DFT results

Compound; System; Theory; Remark; log10 reaction rate (s⁻¹ per free site, from gas, 1 Torr, 25 °C); log10 reaction rate (s⁻¹ per free site, from gas, 1 Torr, 250 °C); log10 reaction rate (s⁻¹ per free site, from gas, 1 Torr, 600 °C); log10 of the rate constant in s⁻¹ for reaction from the adsorbed state at 25 °C; log10 of the rate constant in s⁻¹ for reaction from the adsorbed state at 250 °C; log10 of the rate constant in s⁻¹ for reaction from the adsorbed state at 600 °C
(101)-oriented α-cristobalite SiO2 with 4.9 single surface silanol groups per square nanometer; "etch step (*O)Si(OH)3 + H2O(g) → *OH + Si(OH)4(g) (H2O breaking the last Si-O back bond, with a neighbouring group of the surface as the proton's relay; once the site has reacted with 2 H2O), supercell cross-section 1.63 nm²"; transition-state theory on rev-vdW-DF2//r2SCAN+rVV10; r2SCAN+rVV10 missed its lab check on barriers; -12.4; -6.8; -3.7; -12.2; -1.9; 3.5